When a neutral Sc vacancy in ScCrO3 (space group Pnma) (40-atom cell, from the pure elements) is calculated with DFT-PBEsol (remark: not the ground state), the defect formation enthalpy ΔH_f is 6.92 eV.